First-principles data

Q: What does r²SCAN give for thallium-doped silicon (Fd-3m) with a substitutional dopant concentration of 7.7×10²⁰ cm⁻³ (1.56 at.%) (periodic dopants in charge state q = 0, undoped lattice parameters from r2SCAN, w/o SOC) (remark: not checked against measurements)?
A: The unfolded-band spectral weight at kF is 66 %, the site-projected band weight on Tl (Fermi surface) is 12 % and the pre-doping band weight on the replaced atom at EF is 1.6 %.

Task: estimate the r²SCAN result for a Va_As-Si_Ga pair in gallium arsenide (GaAs) (total magnetic moment 0 μB for q = +2 and 1 μB for q = +1, metastable configuration at q = +2) (remark: one charge is never the lowest (negative U); the pair isn't bound at some charges; one vibration describes it poorly; such barriers missed their lab check, and real ones can be far lower).
Answer: classical barrier for electron capture at charge state +2 (configuration-coordinate diagram) 0.28 eV and height of the crossing point above the initial-state minimum in the configuration coordinate diagram, hole capture at q = +1 0.06 eV

Q: What does HSE06 give for the Ni_C defect in 4H-SiC (4H, C(k) site, neutral charge state) (remark: from a small supercell, whose images affect the defect strongly)?
A: The on-site force constant of Ni along the softest direction is 12.7 eV/Å², the middle eigenvalue of the on-site force-constant matrix of Ni is 18.4 eV/Å² and the on-site force constant of Ni along the stiffest direction is 33.2 eV/Å².

Task: estimate the PBEsol result for the Σ5 (210)[001] symmetric tilt grain boundary in rock-salt MgO (remark: from thin grains and few k-points, so it can be tenths of an eV off).
Answer: topmost occupied level with respect to the bulk VBM 0.03 eV and lowest unoccupied state energy referenced to the bulk conduction-band minimum -1.02 eV

Task: estimate the ωB97X-D3(BJ) result for gaseous Nb(NtBu)H2⁻ (triplet, anion of: (tert-butylimido)dihydridoniobium).
Answer: ZPVE 3.667 eV

Task: estimate the r2SCAN+rVV10 result for the reaction N-H* + Hf(NMe2)4 → N-Hf(NMe2)3* + HNMe2 (Hf(NMe2)4 = tetrakis(dimethylamido)hafnium) at a full inhibitor layer of HCOOH (bound by HCOOH + NH2* → CHO2* + NH3; 4.3 per nm²) on amorphous Si3N4 with 4.3 NH2 and 4.3 NH per nm² (1.16 nm² cell) (remark: an unconfirmed saddle; one patch of a glass that a learned potential made; the slab has a lower form).
Answer: shorter forming-or-breaking H-N distance at the TS 1.22 angstrom, longer of the two H-N distances involved in the reaction at the transition state 1.43 angstrom, shorter forming-or-breaking Hf-N distance at the TS 2.18 angstrom and longer of the two Hf-N distances involved in the reaction at the transition state 2.62 angstrom

Task: estimate the r²SCAN result for oxygen vacancy near the a-Al2O3/a-InGa3Zn2O8 interface (d = 0.4 Å from interface 2 into a-Al2O3, first shell 2 Al / 1 Ga / 1 In) (remark: one site in one model; one charge is only metastable; includes a wider rearrangement of the stack; not converged with the cell's size; a lower structure may be missing; the same calculation in HSE06 missed its lab check).
Answer: (+2/+1) charge transition level above the a-InGa3Zn2O8 VBM 3.32 eV

Task: estimate the PBEsol result for interstitial Zn in zinc-blende GaP (F-43m) (charge +2).
Answer: isotropic on-site force constant of Zn 5.6 eV/Å²

Task: estimate the harmonic transition-state theory on r2SCAN+rVV10//rev-vdW-DF2 result for the reaction H2* → 2 H* on Ru(0001) precovered with 1.3 (EtCp) per nm² (1.59 nm² cell) (remark: the same calculation in rev-vdW-DF2 missed its lab check on clean surfaces' barriers; an adsorbed state may be short-lived).
Answer: log10 k_fwd (s⁻¹) at 200 °C 13.0, log10 k_fwd (s⁻¹) at 300 °C 13.1 and log10 k_fwd (s⁻¹) at 400 °C 13.1

Q: What does PBEsol on r2SCAN geometries give for Fe substituting for Cd at the I2 intrinsic stacking fault on (0001) in cadmium selenide (CdSe) (P6_3mc, hexagonal) (q = +1) (remark: not checked against measurements)?
A: The dopant segregation energy at the site closest to the fault plane, taken from the side of the polar fault with the lower dopant energy, negative values meaning segregation is favored is 0.030 eV and the minimum segregation energy over sites near the planar fault, for the side of the polar fault on which the defect has the lower energy, negative if bound to the fault is 0.012 eV.

Q: What does r2SCAN+rVV10 give for the reaction O-SiMe3* + O → O-SiMe2(CH2)* + OH (hydrogen abstraction by a radical; following O-H* + SiMe3(NMe2) → O-SiMe3* + HNMe2; the grafted Si is bonded to one O of the surface) on α-cristobalite SiO2(101) terminated by 4.9 non-geminal single silanol groups per nm² (periodic surface cell, 1.63 nm²) (remark: not checked against measurements)?
A: The activation energy from the adsorbed state is 0.02 eV, the saddle-point energy relative to the separated reactants is -0.02 eV, the reverse barrier height with respect to the products in their adsorbed state is 0.35 eV and the Ea,overall incl. desorption (largest energy increase from any state to a later one) is 0.17 eV.

Task: estimate the RPBE//r2SCAN+rVV10 result for the reaction O-H* + SiMe3(NMe2) → O-SiMe3* + HNMe2 (first ligand exchange) on hexagonal La2O3(0001) hydroxylated to 10.0 OH/nm² (periodic surface cell, 1.20 nm²) (remark: not checked against measurements).
Answer: binding energy before reaction (negative if bound) 0.26 eV, reaction energy from separated reactants to separated products -0.52 eV, energy of the adsorbed products relative to the separated reactants, before desorption -0.52 eV and desorption energy of the gas-phase product -0.01 eV

Task: estimate the r2SCAN on r2SCAN+rVV10 geometries result for the reaction Si-H + CH3OH → Si-OCH3 + H2 of one molecule with one Si-H bond in a-SiN:H with 20 at.% H (Si44N62H26 model) (local environment of one 1.48 Å bond selected for an energetically low transition state: target Si linked to 1 H and 3 N, outgoing H to 1 Si) (remark: the same calculation in r2SCAN+rVV10 missed its lab check on reaction energies; the glass is a bond-switching model).
Answer: E(reacted glass) + E(gas-phase by-product) − E(pristine glass) − E(gas-phase reactant) -1.16 eV

Task: estimate the HSE06 on r2SCAN+rVV10 geometries result for layered hexagonal GaN, held flat, with Si substituted on 12.5% of cation sites and 4.17% of cation sites left vacant for charge compensation (cell and ions relaxed to zero stress, single Ga40Si6N48 SQS cell) (remark: this method missed its lab check).
Answer: calculated electronic band gap (counting any defect levels) 2.86 eV

Task: estimate the r2SCAN+rVV10 result for the B_i defect in cristobalite-like GeSe2 (I-42d, tetragonal) (remark: the spin is unsure; a lower state may be missing).
Answer: number of unpaired electrons in the 0 charge state 1, number of unpaired electrons in the -1 charge state 0.0 and local magnetic moment on the B atom in charge state 0, within its PAW sphere 0.02 μ_B

Q: What does ωB97X-D3(BJ) give for the gas-phase abstraction SnCl4 + SiH3 → SnCl3 + SiH3Cl?
A: The reaction entropy ΔSr (298 K, 1 bar) is 18.1 J/(mol K) and the zero-point energy correction to the reaction enthalpy is 8.8 kJ mol⁻¹.